CaCdSi2P4 (Pc, No. 7) by DFT-HSE06 -> calculated E_gap 2.02 eV
Rb2PtGeTe4 (I4/mcm, No. 140) by r2SCANh -> calculated E_gap 1.78 eV